First-principles data

Ag2AlGaSe4 in I-4, No. 82, -1.6% biaxial strain parallel to (001)
functional: HSE06@PBE
calculated smallest direct gap: 1.804 eV

Zn4Si3GeO12 in P-1, No. 2
functional: DSH
calculated smallest direct gap: 6.473 eV

KTlCa2Br6 in R3, No. 146
functional: AM05
calculated smallest direct gap: 4.141 eV

oxygen difluoride in Pnma, No. 62
functional: LDA
calculated smallest direct gap: 2.321 eV

Al5P2AsSb2 in R3m, No. 160
functional: GW (G0W0@r2SCAN)
calculated smallest direct gap: 1.403 eV

C6H5FN2 in P-1, No. 2, under an applied pressure of 4.5 GPa
functional: r2SCANh
calculated smallest direct gap: 4.201 eV

CdZnS2 in P3m1, No. 156
functional: PBE0@PBE
calculated smallest direct gap: 3.136 eV

CuCd2ScTe4 in I-42m, No. 121, fixed CuCd2GaTe4 cell
functional: HSE06
calculated smallest direct gap: 2.380 eV
shear modulus (Hill average): 10.79 GPa
Young's modulus (Hill average): 30.31 GPa
elastic constant C11: 62.80 GPa
elastic constant C12: 49.62 GPa
elastic constant C13: 47.95 GPa

C10CdMn2O10 in P-1, No. 2
functional: HSE06
calculated smallest direct gap: 4.118 eV

La2LuScO6 in P-6m2, No. 187
functional: r²SCAN
calculated smallest direct gap: 2.092 eV

As4Te3S3 in Cm, No. 8, +2.4% biaxial strain in (001), no Poisson relaxation
functional: r2SCAN+D3(BJ)
calculated smallest direct gap: 0.885 eV

KRhS2 in R3m, No. 160
functional: HSE06
calculated smallest direct gap: 2.417 eV
hole mass (harmonic mean over directions): 1.349 m_e

4H-zinc sulphide, strained +5.4% in shear between [0001] and [1-100]
functional: PBE0
calculated smallest direct gap: 3.837 eV
lab value: unstrained ZnS (4H, P63mc): band gap = 3.85 eV

Hf3ZrO8 in I-42m, No. 121
functional: HSE06@PBE
calculated smallest direct gap: 6.471 eV

InSH in Pm
functional: HSE06+D3(BJ)
calculated smallest direct gap: 2.639 eV

Mg2GeO4 in Fd-3m
functional: HSE06
calculated smallest direct gap: 5.282 eV
hole mass (harmonic mean over directions): 0.933 m_e
lab value: Mg2GeO4 (spinel, Fd-3m): optical gap = 5.1 eV (film, spectroscopic ellipsometry)

sulphur in P2_1/c, No. 14, +2% biaxial strain parallel to (010)
functional: GW (G0W0@PBEsol)
calculated smallest direct gap: 3.591 eV

LaPtSbO6 in P312, No. 149
functional: B3LYP
calculated smallest direct gap: 4.603 eV

SrCu2GeSe4 in P3221, on the lattice of SrCu2GeS4
functional: HSE06
calculated smallest direct gap: 2.281 eV
median energy of the optical transitions: 5.780 eV

MgAgAs-type TiPtGe, uniaxial [110] strain of +1.5%, laterally clamped
functional: HSE06
calculated smallest direct gap: 2.481 eV
hole mass (harmonic mean over directions): 0.599 m_e
energy relative to the unstrained cell: 3.405 meV/atom
uniaxial stress, positive in tension: 4.141 GPa

C10H6Cl2N2O4 in P-1, No. 2, -1% biaxial strain parallel to (001)
functional: LDA
calculated smallest direct gap: 1.326 eV

LuCuO2 in R-3m, No. 166
functional: LDA
calculated smallest direct gap: 2.689 eV

C6H8Al2O4 in P-1, No. 2
functional: DD-r2SCANH
calculated smallest direct gap: 5.966 eV

GaAl2Se3 in C2/m, No. 12
functional: r2SCANh
calculated smallest direct gap: 2.815 eV